Simulation summary

## gaseous AlH(OH2), name: aquahydridoaluminium
B2GP-PLYP-D3(BJ)//ωB97X-D3(BJ) results
remark: not checked against measurements; a structure keeps a stray imaginary mode
vertical ionization energy: 6.99 eV
first adiabatic ionization energy: 6.70 eV
adiabatic electron affinity (anion is a weakly bound complex of fragments): 0.17 eV

## gaseous AsMe3, name: trimethylarsine
PBE0-D3(BJ)//ωB97X-D3(BJ) results
vertical ionization energy: 8.52 eV
first adiabatic ionization energy: 7.84 eV

## gaseous SiMe3(nPr), name: trimethyl(propyl)silane
CCSD(T)//ωB97X-D3(BJ) results
remark: not checked against measurements
vertical ionization energy: 9.96 eV
first adiabatic ionization energy: 8.93 eV

## gaseous ZrH3(SH), name: trihydrido(sulfanyl)zirconium
CCSD(T)//ωB97X-D3(BJ) results
remark: not checked against measurements
vertical ionization energy: 10.45 eV
adiabatic ionisation potential (AIP) for forming the rearranged cation: 8.14 eV
vertical electron affinity EA_v: 0.73 eV
electron affinity E(optimized neutral) − E(optimized anion): 1.17 eV
anion VDE: 1.34 eV

## gaseous NbMe3, name: trimethylniobium
CCSD(T)//ωB97X-D3(BJ) results
remark: not checked against measurements
vertical ionization energy: 6.96 eV
first adiabatic ionization energy: 6.44 eV
vertical electron affinity EA_v: 0.46 eV
electron affinity E(optimized neutral) − E(optimized anion): 0.76 eV
anion VDE: 0.98 eV

## gaseous BaF2, name: barium difluoride
B2GP-PLYP-D3(BJ)//ωB97X-D3(BJ) results
remark: not checked against measurements
vertical ionization energy: 11.04 eV
first adiabatic ionization energy: 10.24 eV
vertical electron affinity EA_v: 0.49 eV
electron affinity E(optimized neutral) − E(optimized anion): 0.56 eV
anion VDE: 0.61 eV

## gaseous Ir(dmae)2, name: bis(2-dimethylaminoethoxo)iridium
r²SCAN-D4//ωB97X-D3(BJ) results
remark: not checked against measurements
vertical ionization energy: 5.71 eV
first adiabatic ionization energy: 5.53 eV

## gaseous VO2F, name: fluorodioxovanadium
B2GP-PLYP-D3(BJ)//ωB97X-D3(BJ) results
remark: not checked against measurements; the double hybrid and the other functionals disagree; spin-contaminated
vertical ionization energy: 12.92 eV
first adiabatic ionization energy: 12.49 eV

## gaseous Mo(PMe3), name: (trimethylphosphine)molybdenum
ωB97M-V//ωB97X-D3(BJ) results
remark: not checked against measurements; a ground state's spin is unsure
vertical ionization energy: 4.93 eV
first adiabatic ionization energy: 4.87 eV
vertical electron affinity EA_v: 0.17 eV
electron affinity E(optimized neutral) − E(optimized anion): 0.19 eV

## gaseous Cr(OH)2, name: dihydroxochromium
B2GP-PLYP-D3(BJ)//ωB97X-D3(BJ) results
remark: not checked against measurements
vertical ionization energy: 8.53 eV
first adiabatic ionization energy: 8.04 eV
vertical electron affinity EA_v: 0.29 eV
electron affinity E(optimized neutral) − E(optimized anion): 0.88 eV
anion VDE: 1.27 eV

## gaseous BF(NH2)2, name: diaminofluoroborane
B2GP-PLYP-D3(BJ)//ωB97X-D3(BJ) results
vertical ionization energy: 9.77 eV

## gaseous MoCl2(PMe3), name: dichloro(trimethylphosphine)molybdenum
PBE0-D3(BJ)//ωB97X-D3(BJ) results
remark: not checked against measurements
vertical ionization energy: 7.29 eV
first adiabatic ionization energy: 6.78 eV
vertical electron affinity EA_v: 0.53 eV

## gaseous SiMeI2, name: diiodo(methyl)silicon
r²SCAN-D4//ωB97X-D3(BJ) results
remark: not checked against measurements
vertical ionization energy: 7.84 eV
first adiabatic ionization energy: 7.04 eV
vertical electron affinity EA_v: 1.49 eV
electron affinity E(optimized neutral) − E(optimized anion): 2.39 eV
anion VDE: 2.94 eV

## gaseous Si(NMe2)3(NEtMe), name: tris(dimethylamino)(ethylmethylamino)silane
B2GP-PLYP-D3(BJ)//ωB97X-D3(BJ) results
remark: not checked against measurements
vertical ionization energy: 7.38 eV
first adiabatic ionization energy: 7.21 eV

## gaseous SnF4(OH2), name: aquatetrafluorotin
r²SCAN-D4//ωB97X-D3(BJ) results
remark: not checked against measurements
vertical ionization energy: 12.74 eV
vertical electron affinity EA_v: 0.86 eV
adiabatic electron affinity (anion is a weakly bound complex of fragments): 2.30 eV
E(neutral) − E(anion) at the optimised anion geometry (weakly bound fragments): 4.43 eV

## gaseous RuBr2, name: ruthenium dibromide
CCSD(T)//ωB97X-D3(BJ) results
remark: not checked against measurements
vertical ionization energy: 9.58 eV
vertical electron affinity EA_v: 2.74 eV
electron affinity E(optimized neutral) − E(optimized anion): 2.80 eV
anion VDE: 2.84 eV

## gaseous Ir(C5Me5), name: (pentamethylcyclopentadienyl)iridium
PBE0-D3(BJ)//ωB97X-D3(BJ) results
remark: not checked against measurements; a ground state's spin is unsure
vertical ionization energy: 5.75 eV
first adiabatic ionization energy: 5.64 eV
vertical electron affinity EA_v: 0.73 eV
electron affinity E(optimized neutral) − E(optimized anion): 0.85 eV

## gaseous Rh(C5Me5)(CO), name: carbonyl(pentamethylcyclopentadienyl)rhodium
PBE0-D3(BJ)//ωB97X-D3(BJ) results
remark: not checked against measurements; a ground state's spin is unsure
vertical ionization energy: 6.11 eV
first adiabatic ionization energy: 5.90 eV
vertical electron affinity EA_v: 0.85 eV
electron affinity E(optimized neutral) − E(optimized anion): 1.24 eV

## gaseous BHMeCl, name: chloro(methyl)borane
CCSD(T)//ωB97X-D3(BJ) results
vertical ionization energy: 11.19 eV
first adiabatic ionization energy: 10.80 eV

## gaseous C2H3F, name: fluoroethylene
ωB97M-V//ωB97X-D3(BJ) results
vertical ionization energy: 10.44 eV
first adiabatic ionization energy: 10.09 eV

## gaseous MoCl5(NH2), name: amidopentachloromolybdenum
r²SCAN-D4//ωB97X-D3(BJ) results
remark: not checked against measurements
vertical ionization energy: 9.89 eV
adiabatic ionisation potential (AIP) for forming the rearranged cation: 9.08 eV
vertical electron affinity EA_v: 3.59 eV
electron affinity E(optimized neutral) − E(optimized anion): 4.10 eV
anion VDE: 4.10 eV

## gaseous SiCpH2, name: (cyclopentadienyl)dihydridosilicon
r²SCAN-D4//ωB97X-D3(BJ) results
remark: not checked against measurements
vertical ionization energy: 7.59 eV
first adiabatic ionization energy: 6.18 eV
vertical electron affinity EA_v: 0.81 eV
adiabatic electron affinity (anion optimises to a rearranged structure): 1.47 eV
vertical detachment energy of the rearranged negative ion: 2.17 eV

## gaseous NbBr5, name: niobium pentabromide
ωB97M-V//ωB97X-D3(BJ) results
remark: not checked against measurements
vertical ionization energy: 10.10 eV
adiabatic ionisation potential (AIP) for forming the rearranged cation: 9.21 eV
vertical electron affinity EA_v: 3.32 eV

## gaseous CoMe(CO)4, name: tetracarbonyl(methyl)cobalt
ωB97M-V//ωB97X-D3(BJ) results
remark: not checked against measurements; the double hybrid and the other functionals disagree
vertical ionization energy: 8.25 eV
first adiabatic ionization energy: 7.34 eV
adiabatic electron affinity (anion optimises to a rearranged structure): 0.96 eV